First-principles data

crystal & symmetry & case & functional & result & experimental value \\
\hline
zincblende AlP & F-43m, #216 & - & GFN1-xTB (tight binding) & transverse speed of sound in a polycrystal 4.122 km/s; elastic Debye temperature 491.2 K & Debye temperature = 687 K (300 K) \\
monoclinic In$_2$GeSiO$_7$ & Cm, #8 & uniaxially strained by +1.5% along [100] & SevenNet-l3i5+D3(BJ) (machine-learned potential) & energy relative to the unstrained cell 1.017 meV/atom; uniaxial stress, positive in tension 1.773 GPa & - \\